gaseous TaCl2(OEt), name: dichloro(ethoxo)tantalum
functional: G0W0@ωB97X-D3(BJ)//ωB97X-D3(BJ)
remark: not checked against measurements; spin-contaminated
vertical ionization energy from occupied level 7 (counted from the HOMO, degenerate levels as one): 13.9 eV
vertical ionization energy from occupied level 8 (counted from the HOMO, degenerate levels as one): 14.2 eV
vertical ionization energy from occupied level 9 (counted from the HOMO, degenerate levels as one): 14.4 eV
vertical ionization energy from occupied level 10 (counted from the HOMO, degenerate levels as one): 15.5 eV
vertical ionization energy from occupied level 11 (counted from the HOMO, degenerate levels as one): 17.1 eV
vertical ionization energy from occupied level 12 (counted from the HOMO, degenerate levels as one): 17.1 eV

gaseous W(CO)4(N2), name: tetracarbonyl(dinitrogen)tungsten
functional: G0W0@ωB97X-D3(BJ)//ωB97X-D3(BJ)
remark: not checked against measurements
vertical ionization energy from occupied level 7 (counted from the HOMO, degenerate levels as one): 15.8 eV
vertical ionization energy from occupied level 8 (counted from the HOMO, degenerate levels as one): 16.0 eV
vertical ionization energy from occupied level 9 (counted from the HOMO, degenerate levels as one): 16.5 eV
vertical ionization energy from occupied level 10 (counted from the HOMO, degenerate levels as one): 17.0 eV
vertical ionization energy from occupied level 11 (counted from the HOMO, degenerate levels as one): 18.2 eV
vertical ionization energy from occupied level 12 (counted from the HOMO, degenerate levels as one): 18.7 eV

gaseous CoCp(CO)(OH2), name: aqua(carbonyl)(cyclopentadienyl)cobalt
functional: G0W0@ωB97X-D3(BJ)//ωB97X-D3(BJ)
remark: not checked against measurements; a ground state's spin is unsure
vertical ionization energy from occupied level 7 (counted from the HOMO, degenerate levels as one): 8.5 eV
vertical ionization energy from occupied level 8 (counted from the HOMO, degenerate levels as one): 8.6 eV
vertical ionization energy from occupied level 9 (counted from the HOMO, degenerate levels as one): 9.0 eV
vertical ionization energy from occupied level 10 (counted from the HOMO, degenerate levels as one): 9.9 eV
vertical ionization energy from occupied level 11 (counted from the HOMO, degenerate levels as one): 10.1 eV
vertical ionization energy from occupied level 12 (counted from the HOMO, degenerate levels as one): 12.7 eV

gaseous Nb(OH)4, name: tetrahydroxoniobium
functional: G0W0@ωB97X-D3(BJ)//ωB97X-D3(BJ)
remark: not checked against measurements
vertical ionization energy from occupied level 7 (counted from the HOMO, degenerate levels as one): 13.1 eV
vertical ionization energy from occupied level 8 (counted from the HOMO, degenerate levels as one): 16.0 eV
vertical ionization energy from occupied level 9 (counted from the HOMO, degenerate levels as one): 17.1 eV
vertical ionization energy from occupied level 10 (counted from the HOMO, degenerate levels as one): 30.1 eV

gaseous Pt(CO)3(SMe2), name: tricarbonyl(dimethyl sulfide)platinum
functional: G0W0@ωB97X-D3(BJ)//ωB97X-D3(BJ)
remark: not checked against measurements
vertical ionization energy from occupied level 7 (counted from the HOMO, degenerate levels as one): 13.5 eV
vertical ionization energy from occupied level 8 (counted from the HOMO, degenerate levels as one): 15.0 eV
vertical ionization energy from occupied level 9 (counted from the HOMO, degenerate levels as one): 15.3 eV
vertical ionization energy from occupied level 10 (counted from the HOMO, degenerate levels as one): 15.5 eV
vertical ionization energy from occupied level 11 (counted from the HOMO, degenerate levels as one): 15.7 eV
vertical ionization energy from occupied level 12 (counted from the HOMO, degenerate levels as one): 15.9 eV

gaseous Cu(nacnac)(OH2), name: aqua(N,N'-dimethyl-2,4-pentanediiminato)copper
functional: G0W0@ωB97X-D3(BJ)//ωB97X-D3(BJ)
remark: not checked against measurements
vertical ionization energy from occupied level 7 (counted from the HOMO, degenerate levels as one): 9.8 eV
vertical ionization energy from occupied level 8 (counted from the HOMO, degenerate levels as one): 10.0 eV
vertical ionization energy from occupied level 9 (counted from the HOMO, degenerate levels as one): 10.7 eV
vertical ionization energy from occupied level 10 (counted from the HOMO, degenerate levels as one): 10.9 eV
vertical ionization energy from occupied level 11 (counted from the HOMO, degenerate levels as one): 12.1 eV
vertical ionization energy from occupied level 12 (counted from the HOMO, degenerate levels as one): 12.3 eV

gaseous Co(NH2), name: amidocobalt
functional: G0W0@ωB97X-D3(BJ)//ωB97X-D3(BJ)
remark: not checked against measurements; spin-contaminated
vertical ionization energy from occupied level 7 (counted from the HOMO, degenerate levels as one): 9.7 eV
vertical ionization energy from occupied level 8 (counted from the HOMO, degenerate levels as one): 10.0 eV
vertical ionization energy from occupied level 9 (counted from the HOMO, degenerate levels as one): 10.8 eV
vertical ionization energy from occupied level 10 (counted from the HOMO, degenerate levels as one): 11.2 eV
vertical ionization energy from occupied level 11 (counted from the HOMO, degenerate levels as one): 12.2 eV
vertical ionization energy from occupied level 12 (counted from the HOMO, degenerate levels as one): 12.7 eV

gaseous WCl5(SMe), name: pentachloro(methanethiolato)tungsten
functional: G0W0@ωB97X-D3(BJ)//ωB97X-D3(BJ)
remark: not checked against measurements
vertical ionization energy from occupied level 7 (counted from the HOMO, degenerate levels as one): 13.0 eV
vertical ionization energy from occupied level 8 (counted from the HOMO, degenerate levels as one): 13.3 eV
vertical ionization energy from occupied level 9 (counted from the HOMO, degenerate levels as one): 13.8 eV
vertical ionization energy from occupied level 10 (counted from the HOMO, degenerate levels as one): 14.1 eV
vertical ionization energy from occupied level 11 (counted from the HOMO, degenerate levels as one): 14.7 eV
vertical ionization energy from occupied level 12 (counted from the HOMO, degenerate levels as one): 15.2 eV